Computed values

Formula & Space group & Case & Method & Remark & Result \\
\hline
amorphous SiO$_{2}$ (OH/Si = 1/6, modeled as Si$_{36}$O$_{75}$H$_{6}$) & - & reaction Si-OH + NH3 → Si-NH2 + H2O of one molecule with one Si-OH bond, one 1.61 Å bond chosen for a low-energy saddle point, first coordination shell 4 O around the attacked Si and 1 H + 1 Si around the leaving O, whose bond angle is 125° & PBE0-D3(BJ) on r²SCAN+rVV10 geometries & the same calculation in r2SCAN+rVV10 missed its lab check on reaction energies; the glass is a bond-switching model & reaction energy E$_{rxn}$ (w.r.t. the isolated molecule and bare glass, by-product outgassed, negative if downhill) 0.50 eV \\
orthorhombic Si$_{2}$N$_{2}$O (disilicon dinitride oxide) & Cmc2$_{1}$ & (F$_{\mathrm{O}}$ + O$_{\mathrm{N}}$) complex, most stable geometry for each charge state & DD-r²SCAN & not checked against measurements & transition level ε(0/2-) measured from the VBM 6.43 eV; pressure derivative of the (0/-2) level position above the valence-band maximum 26 meV/GPa; d[E$_{C}$ − ε(0/-2)]/dP 38 meV/GPa \\
CH$_{3}$CH$_{2}$CH$_{2}$C* → CH$_{3}$CH$_{2}$CHC* + H* on Rh(111) & - & - & rev-vdW-DF2 & not checked against measurements & energy change of the surface reaction, each species adsorbed on its own 0.04 eV \\
aqueous [Zn(HPO4)(H2O)5] & - & octahedral, singlet, ligand bound by 1 phosphoryl O, protonated at phosphoryl O; ligand, in any protonation state: phosphate & B3LYP-D4/C-PCM with no outer waters & - & O–H bond length for the most positively charged H 0.971 Å; zero point energy E$_{ZP}$ 392.9 kJ/mol; CN(Zn) 6 \\
β-Ga2O3 & C2/m & Ge on Ga's site next to a vacancy of Ga, charge -1, spin 1/2, on the Ga site with 4 O at a mean 1.84 Å and the Ga site with 4 O at a mean 1.84 Å, about Cs symmetry, nucleus: Ga with 4 O at 1.83 to 1.87 Å, 4.14 Å from the atom with the most spin, mean of 2 alike & HSE06 hybrid DFT & this charge is never the stable one; the isotropic part lacks core polarization & gallium-69 contact hyperfine constant -5.52 MHz; anisotropic part (A∥ − a$_{iso}$)/2 of the ⁶⁹Ga hyperfine interaction 0.73 MHz \\
superlattice built from repeated rutile TiO$_{2}$/HfO$_{2}$ (110) bilayers & - & alternating 2 and 1 cation layers, stress-free, space group P$\bar{1}$ & DFT (PBEsol) & not checked against measurements; the rutile cell can't hold a distortion that may lower it & min. optical phonon freq. at Γ (36 atoms/cell, no NAC) 54 cm⁻¹; maximum zone-center optical frequency ω$_{max}$ for the 36-atom cell excluding LO-TO splitting 855 cm⁻¹ \\
gaseous CoF⁺ & - & quartet, cation of: cobalt monofluoride & ωB97X-D3(BJ) & - & Co partial atomic charge (Hirshfeld) 1.18 e; F partial atomic charge (Hirshfeld) -0.18 e; Co Hirshfeld spin population 2.75; F Hirshfeld spin population 0.25 \\
wurtzite gallium(III) nitride & P6$_{3}$mc & Co$_{\mathrm{i}}$, charge +2, spin 3/2, about C3v symmetry, nucleus: Co with 3 N at 2.04 Å and 6 Ga at 2.32 to 2.58 Å, part of the defect and with the most spin & HSE06 hybrid DFT & transition-metal guests' couplings missed their lab check; the orbital term is left out, and may be large & principal component of A(⁵⁹Co) with the smallest absolute value -99.6 MHz; ⁵⁹Co principal A value (middle by magnitude) -150 MHz; cobalt-59 hyperfine interaction tensor eigenvalue of greatest magnitude -150 MHz; ⁵⁹Co isotropic HFC constant (core-electron contribution) -211 MHz \\
bixbyite In2O3 & Ia-3 & Si on In's site, charge +1, S6 symmetry, local vibrational mode: the 2nd highest of 3 found about its light atoms, in a phonon gap & RPBE at r²SCAN's lattice & its lab check passed, but had no case like this; further local modes may be missing; may lie within the host's longitudinal optical band & wave number within the harmonic approximation 271 cm⁻¹ \\
InGaZnO$_{4}$ (amorphous) & - & O atom (bonded to 1 In, 1 Ga and 1 Zn; 2.57 Å from the defect) at an O vacancy holding two H (charge +2; as one H on metal and a hydroxyl; the missing O was bonded to 2 Ga and 1 Zn; nearest metals Ga at 1.8 Å, Ga at 1.9 Å, Zn at 2.5 Å, Zn at 3.9 Å and Ga at 3.9 Å) & HSE06 on r²SCAN geometries & such values missed their lab check; a learned potential made the glass & ¹⁷O quadrupolar coupling constant C_Q 5.26 MHz \\
SiCl$_{3}$F(ads) → SiCl$_{3}$(ads) + F(ads) on NiSi(111) with mixed Ni/Si termination & - & - & harmonic transition-state theory on rev-vdW-DF2 & this method missed its lab check on barriers; the path may rise further; only an estimate, as no saddle converged & log10(k$_{f}$/s⁻¹) at 200 °C 1.6; log10(k$_{f}$/s⁻¹) at 300 °C 3.5; log10(k$_{f}$/s⁻¹) at 400 °C 4.8; common logarithm of the rate constant of the back reaction in s⁻¹ per site, at 300 °C and unit coverages -7.4; log10 of the reaction probability per gas-surface collision at 300 °C -9.6 \\
TiI4 + SiH2Cl2 → TiClI3 + SiH2ClI (gas-phase ligand exchange) & - & - & ωB97X-D3(BJ) & - & molar reaction entropy Δ$_{r}$S at T = 298 K and p = 1 bar 24.3 J/(mol K); zero-point energy correction to the reaction enthalpy -0.6 kJ/mol \\